First-principles data

beta-InSe [P63/mmc, #194], Nb at the Se position, 1 of 16 replaced by rVV10 → energy of substitution 3.90 eV